First-principles data

Within ωB97M-V//r²SCAN+rVV10, the reaction O-H* + HfCp(NMe2)3 → O-Hf(C5H5)(NMe2)2* + HNMe2 (HfCp(NMe2)3 = (cyclopentadienyl)tris(dimethylamido)hafnium) on a-SiO₂ with a surface OH coverage of 4.1 per nm² (simulation cell cross-section 1.45 nm²) (remark: not checked against measurements; one patch of a glass that a learned potential made; the slab has a lower form) is found to have a ΔE, separated reactants → adsorbed products of -2.14 eV, an overall reaction energy, separated reactants to separated products of -1.85 eV and an E_des of the gaseous product of 0.30 eV.
A surface N atom (bonded to 3 Al, and to Si of the adsorbate; 0.2 Å above the adsorbate-free surface's top heavy atom) beside reacted SiMe3Cl (split into C3H9Si (on Al and N) and Cl (on Al)) on bare (101̄0) face of AlN (surface coverage 1.08 nm⁻²) was studied in r²SCAN on r²SCAN+rVV10 geometries (remark: other products may be lower), where its ground-state q_Bader(N) equals -2.38 e and its Bader charge of N with the core hole (hole charge included) equals -1.77 e.
An O atom (bonded to 1 In, 1 Ga and 1 Zn; 2.17 Å from the defect) at interstitial H (charge -1; as a hydroxyl; nearest metals Zn at 2.5 Å, Zn at 2.6 Å, Ga at 2.7 Å, Zn at 2.8 Å and Ga at 3.2 Å) in InGaZnO₄ quenched into the amorphous state at 3 K ps⁻¹ was studied in r2SCAN (remark: such values missed their lab check; a learned potential made the glass; metals trap two of the electrons, and in HSE06 such forms are almost never as stable as charge +1; includes a lasting rearrangement of the glass), where its ¹⁷O NMR quadrupolar coupling parameter C_Q equals 3.75 MHz and its quadrupolar asymmetry parameter ηQ equals 0.69.
the decomposition of surface-bound MoO₂Cl₂ to surface-bound MoOCl₂ and O on Mo(110) with 3.6 coadsorbed CH₃ per nm² (cell cross-section 1.12 nm^2) was studied in rev-vdW-DF2 (remark: this method missed its lab check on clean surfaces' barriers), where its saddle-point energy with respect to the gaseous reactant equals -4.51 eV and its change in transition-state energy from the clean surface, with both energies relative to the gas equals 0.19 eV.
the gas-phase reaction Zr(OiPr)4 + HF → ZrF(OiPr)3 + iPrOH was studied in PBE0-D3(BJ), where its absolute wavenumber of the transition state's imaginary normal mode equals 162 1/cm, its F-H distance of the breaking bond at the TS equals 1.066 Å, its Zr-O distance of the breaking bond at the TS equals 2.090 Å, its O-H distance of the forming bond at the TS equals 1.293 Å and its Zr-F distance of the forming bond at the TS equals 2.398 Å.
The etch step (*N)2(*NH)Si(NH2) + HF(g) → (*N)2(*NH)SiF + NH3(g) (HF replacing NH2) on β-Si3N4(0001) with 6.0 NH2 and 6.0 NH per nm² (1.50 nm² cell) was studied in ωB97M-V//r²SCAN+rVV10 with a CCSD(T) cluster correction (remark: not checked against measurements), where its pre-reaction adsorption energy, negative for a bound state equals -0.63 eV, its overall reaction energy, separated reactants to separated products equals -0.99 eV, its energy of the adsorbed products relative to the separated reactants, before desorption equals -1.29 eV and its desorption energy of the volatile product equals 0.30 eV.
Within RPBE//rev-vdW-DF2, the dissociation of Al(CH₃)₃* into Al(CH₃)₂* and CH₃* on the Rh(111) surface precovered with CH₃ at 7.0 nm⁻² (cell cross-section 1.01 nm^2) (remark: the saddle has no imaginary mode on a rigid slab; the saddle is mainly another motion than the bond's breaking; the reactant is unbound in this method, so this means little) is found to have a reaction barrier measured from the adsorbed reactant of 2.12 eV.
Within r²SCAN-D4//ωB97X-D3(BJ), the gas-phase dissociative ionization e⁻ + ZrCl4(thf) → ZrCl3(thf)⁺ + Cl + 2 e⁻ (thf: tetrahydrofuran) (remark: not checked against measurements) is found to have a reaction threshold energy from thermochemistry at 0 K of 10.47 eV.
One Ar atom in amorphous silicon oxyfluoride (SiOF) whose F atomic fraction is 7% (represented by Si₃₆F₈O₆₈) (one amorphous cell, at its Si11O11 ring bottleneck, nearest atom 2.1 Å from the center in the gas-free matrix, minimum penetrant–matrix distance Ar–O 2.78 Å) was studied in r²SCAN+rVV10 (remark: not checked against measurements; the glass is a bond-switching model), where its percolation barrier for permeation through the glass, measured from the free gas equals 0.64 eV, its overall diffusion barrier along the optimal minimum-energy path (MEP) through the glass, referenced to the lowest-energy site equals 0.90 eV and its ZPE-corrected minus uncorrected permeation barrier equals 0.02 eV.
Within rev-vdW-DF2, the band of the bend of NH bonded to two Si (mixed with the wag of NH2 bonded to Si; the lower in wavenumber of 2 such; one mode per cell) at the reacting site after the step N-H* + SiMe3(NMe2) → N-SiMe3* + HNMe2 on Si(100)-(2×1), with one NH2 and one H on each dimer, and every NH2 on the same side of the row (1.2 nm² cell) (remark: not checked against measurements; the product may have lower forms) is found to have an IR intensity per cell with the field normal to the surface of 6.8 km/mol.
the breaking of the Si-O bond in a cluster model of SiO₂, Si(OSiH₃)₂(OH)-OH, by HF with H₃O⁺ participation in the aqueous phase (reactants plus 3 explicit H2O, preformed etchant complex conc. 1 M, associative mechanism) was studied in ωB97M-V/SMD//B3LYP-D4 (remark: this method missed its lab check), where its electronic energy ΔE of the prereaction complex referenced to the free reactants equals -43.8 kJ mol⁻¹, its TS1 electronic energy relative to infinitely separated reactants (Si-F bond forming, H transferring) equals -13.7 kJ mol⁻¹, its electronic energy of INT1 (adduct) relative to the isolated reactants equals -37.7 kJ mol⁻¹, its relative electronic energy of TS2 (H transfer, separated reactants as zero) equals -36.2 kJ mol⁻¹, its ΔEel(separated reactants → adduct IM2) equals -42.9 kJ mol⁻¹ and its E_elec(TS3, H transfer) − ΣE_elec(isolated reactants) equals -28.4 kJ mol⁻¹.
Within r²SCAN+rVV10, a free-standing HfO₂ slab (parent phase: cubic Fm-3m, orientation: (110), cation layers: 8) (2 H₂O adsorbed on each surface per 36 Å² cell) (remark: not checked against measurements; the film left that phase as it relaxed, and what it became depends on the search) is found to have an average metal–H₂O bond length of surface μ_1-H₂O of 2.22 Å and a ⟨q_Bader⟩ of μ_1-H₂O at the surface of 0.03 e.
Within LAK + Boltzmann transport with a constant relaxation time, B₂Ir₅Mg₂Zn [P4/mbm] (after r2SCAN structural relaxation) (remark: the same calculation in r2SCAN missed its lab check on Hall coefficients for a constant mean free path; a component's sign depends on the scattering that is assumed; so anisotropic that a polycrystal's value can lie far from the mean) is found to have an ordinary Hall coefficient R0 at 295 K in a weak field parallel to a (negative for electron-like carriers) of 1.31 ×10⁻¹⁰ m³/C, an ordinary Hall coefficient R0 in the low-field limit (T = 295 K, H ∥ c, negative for electrons) of 0.811 ×10⁻¹⁰ m³/C and a 295 K ordinary Hall coeff. (low field, avg. over directions, − for electrons, + for holes) of 1.15 ×10⁻¹⁰ m³/C.
BaSn [Cmcm] (r²SCAN geometry, c < a < b setting) was studied in r²SCAN + spin-orbit coupling + Boltzmann transport with a constant mean free path (remark: not checked against measurements), where its orbital contribution to the transverse MR ratio (3-axis avg., B·λ = 100 T·nm) equals 1.9 %, its orbital contribution to the transverse MR ratio (3-axis avg., B·λ = 1000 T·nm) equals 99 %, its longitudinal orbital magnetoresistance Δρ/ρ at Bℓ = 100 T nm, averaged over three axes equals 0.24 % and its longitudinal orbital magnetoresistance Δρ/ρ at Bℓ = 1000 T nm, averaged over three axes equals 4.9 %.
Within r²SCAN+rVV10, methoxo(methyl)bis(methylcyclopentadienyl)hafnium adsorbed on a full inhibitor layer of bis(dimethylamino)dimethylsilane (bound by SiMe2(NMe2)2 → SiC6H17N2* + ½ H2; 1.9 per nm²), less one molecule per cell, on Ru (0001), bare (simulation cell cross-section 1.57 nm²) (remark: not checked against measurements) is found to have an adsorption energy for molecular (undissociated) adsorption, negative if favourable of -1.43 eV.
Within LAK on r²SCAN geometries, an O atom (bonded to 3 Ga at 1.83 to 2.00 Å) in amorphous gallium-zinc oxide (1:1 Ga:Zn) (defect-free, melt-quenched sample 2) (remark: such values missed their lab check; a learned potential made the glass) is found to have a ¹⁷O NMR quadrupolar coupling parameter C_Q of -2.43 MHz.
Within rev-vdW-DF2 on r²SCAN+rVV10 geometries, the reaction Al-O + H2 → Al-H + H-O of one molecule with one Al-O bond in amorphous phase of Al₂O₃ (for one representative 1.78 Å Al–O bond, attacked Al coordinated by 5 O, leaving O by 3 Al, at 129° and 136° to the breaking bond) (remark: barely checked against measurements; a learned potential made the glass; other bonds change too; probably about 0.2 eV too low, to judge by coupled cluster on molecules; the search is unsure in glasses with a metal; the attacked bond doesn't fully break; a higher saddle may lie on the way) is found to have an ETS (vs. free gas + empty glass) of 2.89 eV and a transition-state energy above the molecule's lowest state beside the bond of 2.58 eV.
Within r²SCAN-D4//ωB97X-D3(BJ), the gas-phase ion-pair formation e⁻ + TaCl3(NEtMe) → TaCl3⁻ + NEtMe⁺ (rearranged) + e⁻ (remark: not checked against measurements; a ground state's spin is unsure) is found to have a reaction threshold energy from thermochemistry at 0 K of 7.79 eV.
gaseous AsCl2(SH)⁻ (doublet, anion of: dichloro(sulfanyl)arsine) was studied in ωB97X-D3(BJ), where its ZPVE equals 0.314 eV, its ω_min (harmonic) equals 69 1/cm and its highest harmonic frequency ω_max equals 2750 1/cm.
Within ωB97M-V/SMD//B3LYP-D4, H₂O + SnH₃(SiH₃) → SiH₃(OH) + SnH₄ (in water) (undissociated solutes at 1 mol L⁻¹ in pure water, no explicit solvent molecules) (remark: checked against only a few measurements) is found to have a ΔG at 25 °C of -59.1 kJ mol⁻¹ and an electronic energy change of the reaction of -43.3 kJ mol⁻¹.
Within r²SCAN+rVV10, the ligand transfer F* + HCl → Cl* + HF, which hands Cl to a top Zr atom (originally bonded to 6 F) on β-ZrF₄(100) slab (1.54 nm^2 surface supercell) (remark: not checked against measurements) is found to have a pre-reaction adsorption energy, negative for a bound state of -0.66 eV, an overall reaction energy, separated reactants to separated products of 0.25 eV, an energy of the adsorbed products relative to the separated reactants, before desorption of -0.29 eV and a desorption energy of the volatile product of 0.54 eV.
H_i defect in amorphous In-Ga-Zn oxide, cation ratio In:Ga:Zn = 3:1:1 (structure 2, 168 atoms per cell) was studied in HSE06 (relaxed in HSE06) + transition-state theory with r²SCAN prefactors (remark: a learned potential made the glass; the activation energy is too high, to judge by measurements; the highest saddle's energy is only estimated), where its log10 of the defect diffusion coefficient in cm²/s for charge state +1 at 100 °C equals -18.3, its log10 of the defect diffusion coefficient in cm²/s for charge state +1 at 200 °C equals -14.5, its log10 of the defect diffusion coefficient in cm²/s for charge state +1 at 300 °C equals -12.2 and its log10 of the defect diffusion coefficient in cm²/s for charge state +1 at 400 °C equals -10.5.
Within RPBE on r²SCAN+rVV10 geometries, one K atom adsorbed on freestanding graphene with an SW defect (remark: not checked against measurements) is found to have a through-plane migration barrier across the sheet from the landing site of 11.94 eV.
Within CCSD(T)//ωB97X-D3(BJ), the gas-phase ion-pair formation e⁻ + Te(SMe)2 → Te(SMe)⁺ + SMe⁻ + e⁻ (remark: not checked against measurements; a ground state's spin is unsure) is found to have a reaction threshold energy from thermochemistry at 0 K of 8.50 eV.
Within scalar-relativistic r²SCAN, a pair of neutral Cd and Cs atoms in vacuum (lowest state identified, spin-unrestricted SCF) is found to have a spin-squared expectation value ⟨S²⟩ at 0.8 Å of 3.77, a spin-squared expectation value ⟨S²⟩ at 0.9 Å of 0.76, a spin-squared expectation value ⟨S²⟩ at 1 Å of 0.77, a spin-squared expectation value ⟨S²⟩ at 1.1 Å of 0.77, a spin-squared expectation value ⟨S²⟩ at 1.2 Å of 0.76 and a spin-squared expectation value ⟨S²⟩ at 1.3 Å of 0.76.
Ir(C₂H₅)(CO)₃* → Ir(CO)₃* + C₂H₅* on Ir(111) was studied in harmonic transition-state theory on r²SCAN+rVV10//rev-vdW-DF2 (remark: the same calculation in rev-vdW-DF2 missed its lab check on barriers; a ligand is bound by another atom than usual; the barrier may be far too high, as the path may not begin at the reactant's lowest pose), where its log10(kf/s⁻¹) at 200 °C equals -1.5, its log10(kf/s⁻¹) at 300 °C equals 1.2 and its log10(kf/s⁻¹) at 400 °C equals 3.1.
Within CCSD(T)//ωB97X-D3(BJ), dissociative electron capture by gaseous GaCl(OH)₂ to form the GaCl(OH)⁻ anion and neutral OH (remark: not checked against measurements) is found to have a reaction threshold energy from thermochemistry at 0 K of 1.69 eV.
A Si atom (bonded to N and 3 C) of intact adsorbed trimethyl(pyrrolidino)silane on bare (100) face of TiN (surface coverage 0.86 nm⁻²) was studied in r²SCAN ΔSCF on r²SCAN+rVV10 geometries (remark: not checked against measurements; the hole is probably overscreened in this small cell), where its core-level Si 2p3/2 binding-energy shift (relative to Si bonded to N and 3 C in gaseous SiMe3(NC4H8), after adding the adsorbate-free surface's work function) equals -0.46 eV and its final-state (screening) part of the Si 2p3/2 shift (relative to Si bonded to N and 3 C in gaseous SiMe3(NC4H8), after adding the adsorbate-free surface's work function) equals -1.60 eV.
TiO₂ in the α-PbO₂ structure with 2 Ti replaced by Dy and 1 oxygen vacancy in a cell of 12 formula units (minimum-energy configuration among those examined, at zero applied stress) was studied in r²SCAN+rVV10 (remark: this method missed its lab check; the rutile cell is partly reconstructed; the rutile cell can't hold a distortion that may lower it; the α-PbO2-type cell is partly reconstructed; these methods wrongly put other TiO2 phases below rutile; the α-PbO2-type cell's phonons weren't tested), where its relative phase energy E − E(rutile) equals -88.6 meV per formula unit.
An In atom (bonded to 6 O at 2.08 to 2.42 Å; 3.3 Å from the defect's centre; 4.4 Å into the amorphous InGaZnO4 from the interface) at a Ga vacancy with added 2 H (charge -1; 2.0 Å into the amorphous InGaZnO4 from the interface) in a stack of Al₂O₃ on InGaZnO₄ (both amorphous) was studied in r²SCAN ΔSCF on HSE06 geometries (remark: atoms' shifts narrowly missed their lab check; one small model of the interface; includes a wider rearrangement of the stack; a lower structure may be missing), where its indium 3d binding energy minus its average over the interior of the amorphous InGaZnO₄ lacking the defect equals -0.14 eV.
Within HSE06, interstitial H in amorphous In-Ga oxide (In:Ga = 3:1) (Fermi level at the conduction band minimum, against ½H2) (remark: a learned potential made the glass; not checked against measurements) is found to have a standard deviation among samples of the formation energy at the energetically most favorable site, charge +1 of 0.17 eV and a std. dev. over samples of E_form at the lowest-energy site (charge -1, hydride sites only at charge -1) of 0.17 eV.
Within r²SCAN-D4//ωB97X-D3(BJ), the gas-phase dissociative electron attachment e⁻ + Hdmap → (CH3)2NCH2C(CH3)OH + H⁻ (parent molecule: 1-dimethylamino-2-propanol) (remark: not checked against measurements) is found to have a reaction threshold energy from thermochemistry at 0 K of 2.94 eV.